Simulation summary

Compound; Theory; Remark; Result
a single Co adatom on Cu(111) with Ru in a quarter of its top layer; transition-state theory on PBEsol; "not checked against measurements; the added element's arrangement is assumed"; "rate per path of hopping in the easiest direction (25 °C) 42 s⁻¹; rate per path of hopping in the easiest direction (100 °C) 6200 s⁻¹; rate per path of hopping in the easiest direction (250 °C) 1.8e+06 s⁻¹; rate per path of hopping in the easiest direction (400 °C) 4.2e+07 s⁻¹"
isolated Mn adatom on Pt(111) under 1.5% biaxial tensile strain; transition-state theory on PBEsol; "not checked against measurements; only a scale, as the barrier is under 3 kT"; rate per path of hopping in the easiest direction (400 °C) 1.8e+11 s⁻¹